Simulation summary

Formula & Space group & System & Theory & Remark & Result \\
\hline
reaction Ru(CH3C(O)CHC(CH2)O)(acac)(CO)2* → Ru(acac)(CO)2* + CH3C(O)CHC(CH2)O* on Ru(0001) & - & acac: acetylacetonate & rev-vdW-DF2 & this method missed its lab check; no saddle, as the path falls straight to the products & proposed-path barrier height above the adsorbed initial state 0.39 eV \\
amorphous mixed oxide of indium, gallium and zinc in the atomic proportions 5:1:6 & - & O atom (bonded to 1 In, 1 Ga and 2 Zn; 3.44 Å from the defect) at an O vacancy holding two H (charge +2; as one H on metal and a hydroxyl; the missing O was bonded to 3 In; nearest metals In at 2.0 Å, In at 2.3 Å, In at 2.6 Å, In at 2.9 Å and In at 3.3 Å) & DFT (r2SCAN) & not checked against measurements; a learned potential made the glass; without the cell's charged background, about 0.2 eV higher per unit of positive charge; with the core hole its sign may differ & initial-state ΔBE(O 1s) vs. the O mean in the defect-free film 0.65 eV; initial-state chemical shift of the O 1s XPS binding energy from the same atom's defect-free value 0.27 eV \\
amorphous Ga-Zn mixed oxide with a molar Ga-to-Zn ratio of 5:1 & - & O atom (bonded to 1 Ga and 2 Zn; 3.33 Å from the defect) at interstitial H (charge +1; as a hydroxyl; nearest metals Ga at 2.5 Å, Zn at 2.6 Å, Ga at 2.8 Å, Ga at 3.4 Å and Zn at 3.5 Å) & DFT (r2SCAN) & such values missed their lab check; a learned potential made the glass; includes a lasting rearrangement of the glass & ¹⁷O NMR quadrupolar coupling parameter C_Q 4.74 MHz; EFG tensor asymmetry 0.71 \\
non-crystalline InGaZnO$_{4}$ with 6.9 surface OH groups per square nanometer & - & HfCl4 adsorbed on a full inhibitor layer of aniline (bound by aniline + OH* → C6H6N* + H2O; 4.3 per nm²), less one molecule per cell,, 1.16 nm² cell & transition-state theory on optB88-vdW//r²SCAN+rVV10 & not checked against measurements; one patch of a glass that a learned potential made; the slab has a lower form; with estimated vibrations & Arrhenius E$_{a}$ for molecular desorption at 250 °C 1.32 eV; log10 k$_{des}$ (k$_{des}$ in s⁻¹) for desorption of the intact molecule at 150 °C 3.3; log10 k$_{des}$ (k$_{des}$ in s⁻¹) for desorption of the intact molecule at 250 °C 6.3; log10 k$_{des}$ (k$_{des}$ in s⁻¹) for desorption of the intact molecule at 350 °C 8.4 \\
amorphous In-Ga oxide (In:Ga = 2:1) & - & O atom (bonded to 2 In and 1 Ga at 1.86 to 2.29 Å), defect-free, quenched sample 1 & HSE06 on r²SCAN geometries & such values missed their lab check; a learned potential made the glass & ¹⁷O NMR quadrupolar coupling parameter C_Q 6.00 MHz \\
LaAlO$_{3}$ perovskite & - & stress-free, space group Imma, pseudocubic axes a ≤ b ≤ c & DFT-PBEsol & the same calculation in PBEsol on the r2SCAN+rVV10 structure missed its lab check & optical dielectric constant ε$_{opt}$ (E ∥ a) 4.72; ε$_{∞}$ along b 4.79; ε$_{∞}$ along c 4.79 \\
gas-phase reaction WF5 → WF4 + F & - & - & ωB97M-V//PBE0-D3(BJ) & - & reaction enthalpy at 298 K 443.8 kJ/mol \\
gas-phase reaction NbCl4(NEt2) → NbCl4 + NEt2 & - & - & ωB97M(2)//PBE0-D3(BJ) & not checked against measurements & bond strength as the dissociation enthalpy at T = 298 K 260.2 kJ/mol \\
cubic AlSb & - & P$_{\mathrm{Al}}$, neutral, 1e20 defects/cm³ & r²SCAN + T-matrix and Boltzmann transport & this method missed its lab check & average rate of phonon scattering by defects at 0.5 THz from bond-stiffness changes alone 0.48 ns⁻¹; average rate of phonon scattering by defects at 1 THz from bond-stiffness changes alone 15 ns⁻¹; average rate of phonon scattering by defects at 1.5 THz from bond-stiffness changes alone 190 ns⁻¹; average rate of phonon scattering by defects at 2 THz from bond-stiffness changes alone 70 ns⁻¹; average rate of phonon scattering by defects at 3 THz from bond-stiffness changes alone 46 ns⁻¹ \\
monoclinic HfO2 & P21/c & interstitial Mo, charge +2, spin 1, about Ci symmetry, nucleus: O with 4 Hf at 2.18 to 2.44 Å and 1 Mo at 2.37 Å, 2.37 Å from the atom with the most spin, mean of 2 alike & hybrid DFT (HSE06) & the ground state is unsure & a$_{iso}$(¹⁷O) 0.92 MHz; ¹⁷O anisotropic hfi parameter (A∥ − a)/2 1.02 MHz; nuclear quadrupole coupling constant of ¹⁷O -3.30 MHz; asymmetry parameter of the electric-field-gradient (EFG) tensor 0.49; ∫(ρ↑ − ρ↓) dV over the atom's Voronoi cell 0.014 electrons; l = 1 component of the spin population in the atom's PAW sphere -0.004 electrons \\
greenockite (CdS) & - & Cl$_{\mathrm{i}}$ & hybrid DFT (HSE06) & a lower state may be missing; this method missed its lab check & (+1/-1) charge transition level above the VBM 1.12 eV; (+1/-1) charge transition level below the CBM 1.10 eV \\
clean TiN(100) surface & - & reaction Ru(C6H6)(chd) → Ru(chd)* + C6H6* (Ru(C6H6)(chd) = (benzene)(1,3-cyclohexadiene)ruthenium) at a full inhibitor layer of bis(dimethylamino)dimethylsilane (bound by SiMe2(NMe2)2 → SiC4H12N* + C2H6N*; 1.1 per nm²), 1.78 nm² cell, gas at 10 Pa & transition-state theory on r²SCAN+rVV10 & not checked against measurements; a by-product's leaving isn't counted; an unconfirmed saddle; its electronic state is in doubt; the product can fall back, so it assumes a further step that takes 1 s; with estimated vibrations & common logarithm of the net per-site reaction rate in s⁻¹ at 150 °C, competition from other reactions ignored -13.3; common logarithm of the net per-site reaction rate in s⁻¹ at 250 °C, competition from other reactions ignored -11.0; common logarithm of the net per-site reaction rate in s⁻¹ at 350 °C, competition from other reactions ignored -10.3 \\